Crystal & Symmetry & System & Method & Remark & Theoretical gap between filled and empty levels [eV] \\
\hline
Zn$_{2}$Hg$_{3}$CdTe$_{6}$ & Pm & neutral native Hg interstitial, 24-site supercell & SCAN & - & 0.000 \\
Al$_{2}$Ga$_{5}$P$_{4}$Sb$_{3}$ & Cm & neutral missing P atom (site 4 of 4), 42-site supercell & DFT (r2SCAN) & - & 0.000 \\
Sn3Ge5Si4 & Cm & - & vdW-DF2 & - & 0.000 \\
Te$_{3}$Se$_{4}$ & C2/m & neutral missing Se atom (3-fold site), 35-site supercell & r2SCAN+D3(BJ) & doubtful: the cells may differ in a second way, such as a distortion that only some of them made, so their differences needn't come from the stated change & 0.000 \\
BeGeSb$_{2}$ & I-42d & - & DFT (LDA) & - & 0.000 \\
ordered Ge$_{0.25}$Si$_{0.75}$ & P31m & neutral missing Ge atom (site 1 of 2), 72-site supercell & DFT-PBEsol & - & 0.000 \\
InAl3As2Sb2 & R3m & neutral Sb-on-In antisite, 32-atom cell & AM05 & - & 0.000 \\
Ga$_{3}$In$_{3}$As$_{4}$Sb$_{2}$ & Pmm2 & substitutional P on the Sb site (next to 4 In), site fraction 1/4 & DFT (r2SCAN) & - & 0.125 \\